G0W0@ωB97X-D3(BJ)//ωB97X-D3(BJ) gives gaseous IrF2Cl (name: chlorodifluoroiridium) (remark: not checked against measurements) an E_B of occupied level 1 (numbered from the HOMO, degenerate levels grouped) of 10.2 eV, an E_B of occupied level 2 (numbered from the HOMO, degenerate levels grouped) of 10.5 eV, an E_B of occupied level 3 (numbered from the HOMO, degenerate levels grouped) of 10.9 eV, an E_B of occupied level 4 (numbered from the HOMO, degenerate levels grouped) of 11.0 eV, an E_B of occupied level 5 (numbered from the HOMO, degenerate levels grouped) of 11.2 eV and an E_B of occupied level 6 (numbered from the HOMO, degenerate levels grouped) of 11.4 eV.

rev-vdW-DF2 gives NbF5* → NbF4* + F* on I-precovered, Si-terminated NbSi2(10-12) (5.2 I/nm²) (1.53 nm² surface supercell) (remark: the saddle is mainly another motion than the bond's breaking) a Nb–F distance in the transition state, breaking bond of 3.86 Å, an imaginary frequency of the transition state (magnitude, rigid slab) of 38 cm⁻¹, a net Bader charge of the adsorbate at the transition state of -0.62 e and a ΔZPE‡ (forward) of -0.01 eV.

HSE predicts that an O vacancy with added F near the interface of amorphous Al2O3 on β-Ga2O3(-201) (0.7 Å into the amorphous Al2O3 from interface 2) (remark: one site in one model; not checked against measurements) has a detachment energy of fluorine as a free atom, with the charge state staying at +1 of 6.23 eV and a binding energy (positive if bound) relative to a free F atom (Fermi level at the CBM of β-Ga2O3) of 5.73 eV.

HSE06 ΔSCF on r2SCAN+rVV10 geometries predicts that a surface Hf atom (bonded to 4 O and 2 F, and to Br of the adsorbate; 0.9 Å below the adsorbate-free surface's top heavy atom) beside reacted HBr (split into Br (on Hf) and H (on O)) on fluorinated monoclinic HfO2(001), with 7.6 bridging F per nm² (coverage 0.95 per nm²) (remark: its lab check passed, but had no case like this; one of several forms of this termination; the surface is metastable, as it has a lower form; its calibration, in a metal, may not carry over; other products may be lower; less sure for a transition metal in a compound) has a Hf 4f7/2 core-level binding energy (CLBE, from the surface's pre-adsorption vacuum level, aligned to one measured peak) of 23.07 eV.

G0W0 from r2SCAN + r2SCAN relaxation energies predicts that interstitial Ar in α-Ga2O3 (R-3c) (remark: the carriers may be the host's own; a lower state may be missing; an unsure finite-size correction; the host's gap may be too narrow; the carriers probably lie mostly on the host's atoms; not converged with the cell's size; not checked against measurements) has a (3+/2+) thermodynamic transition level above the valence band edge of 0.95 eV.

r²SCAN gives C_O in A-type La2O3 (spin state with total moment 1 μB for defect charge +1 and 2 μB for defect charge 0, metastable form of the defect at charge +1) (remark: one charge is never the lowest (negative U); a lower electronic state was found; such energies were too low in their lab check) a vertical PL energy, conduction band electron captured by the defect at q = +1 of 2.31 eV and an E_opt (vertical), electron photoionization to the conduction band from charge 0 of 3.69 eV.

optB88-vdW//rev-vdW-DF2 gives the reaction N2H4* → 2 NH2* on Ru(10-15) precovered with 1.2 chd per nm² (1.69 nm² cell, chd: 1,3-cyclohexadiene) (remark: the same calculation in rev-vdW-DF2 missed its lab check on clean surfaces' barriers; the clean surface's cell may differ in width) an E_TS(covered) − E_TS(clean), both relative to the gas phase of 0.32 eV.

r2SCAN with half a core hole predicts that an O atom (neighbours Zn at 1.84 Å (which has 3 O), Zn at 1.96 Å (4 O), Zn at 1.96 Å (4 O), Zn at 2.21 Å (5 O)) in amorphous In-Zn-O with In:Zn = 1:5 (quenched sample no. 6, free of defects, convolved with a 1 eV broadening function, energies calibrated on the observed peak of ZnO) (remark: such values missed their lab check; a learned potential made the glass) has an O K-edge absorption onset at a cross section of 0.25 Mb of 531.70 eV, an O K-edge XAS centroid (528–548 eV) of 539.13 eV, a photon energy of the 1st of 2 absorption maxima at the oxygen K edge of 535.6 eV and an O K-edge photoabsorption peak location (no. 2 of 2) of 544.8 eV.

r2SCAN-D4/SMD//B3LYP-D4 with no outer waters predicts that the aqueous conversion of [Ce(H3SiO4)(OH)(H2O)6]²⁺ (square antiprismatic, singlet, ligand bound by 1 O, protonated at O ×3) to [Ce(H3SiO4)(OH)(H2O)5]²⁺ (capped trigonal prismatic, singlet, ligand bound by 1 O, protonated at O ×3) (balanced by liquid water; ligand, in any protonation state: silicate) (remark: not checked against measurements) has a standard Gibbs energy change at 25 °C of 7.2 kJ/mol.

r2SCAN on r2SCAN+rVV10 geometries gives a Si atom (bonded to 4 Cl) of intact adsorbed SiCl4 on pristine β-Si3N4(10-10) (coverage = 0.76/nm2) (remark: at best metastable, as a reacted form is lower) a ground-state q_Bader(Si) of 2.88 e.

HSE predicts that the near-interfacial N_Ge defect with H incorporated in GeO2-on-Ge(001) (in the germanium, 4.0 Å away from interface 1) (remark: one site in one model; not checked against measurements) has a defect binding energy (positive if binding is favorable) relative to H_i placed 6.3 Å inside the Ge, with the Fermi energy at the VBM of Ge of 2.17 eV, a hydrogen binding energy relative to its interstitial position 6.3 Å into the germanium (Fermi energy at the centre of the Ge band gap, positive if favourable) of 2.20 eV and a binding energy E_b vs. H_i located 6.3 Å into the Ge (E_F at the Ge CBM, positive = bound) of 1.75 eV.

HSE06 ΔSCF on r2SCAN geometries predicts that a Zn atom (with a share of the trapped electrons; neighbours O at 2.00, 2.11 and 2.12 Å; nearest metal Zn at 2.53 Å; 1.54 Å from the defect) at an O vacancy with one H 3.5 Å away (charge -1; as H on metal; the missing O was bonded to 3 In and 1 Zn; the metals nearest to the vacant site are Zn at 1.5 Å, Zn at 1.7 Å, Zn at 1.8 Å, Zn at 2.4 Å and Zn at 3.2 Å) in glassy InGaZnO4 (remark: not checked against measurements; a learned potential made the glass; metals trap two of the electrons, and in HSE06 such forms are almost never as stable as charge +1; includes a lasting rearrangement of the glass; without the cell's charged background, about 0.2 eV higher per unit of positive charge) has a Zn 2p chemical shift in binding energy, referenced to the average of all Zn sites in the defect-free film of 0.26 eV.